DFT results

isolated slab with 6 metal-atom layers built from bulk P42/nmc Hf$_{0.5}$Zr$_{0.5}$O$_{2}$ in the (101) orientation, indices on the 3.6×3.6×5.2 Å cell, Hf/Zr in alternate planes, no passivation, 2 Sm_Hf and 1 V_O per 45 Å² supercell, dopants in the top cation layer
functional: r2SCAN on r2SCAN+rVV10 geometries
remark: the same calculation in r2SCAN+rVV10 missed its lab check; the doped film is only metastable; the doped film is only metastable with the dopants in the middle; includes a rearrangement of a face with the dopants in the middle
segregation energy relative to the film midplane, with E$_{seg}$ < 0 meaning segregation is favourable: -0.839 eV per Sm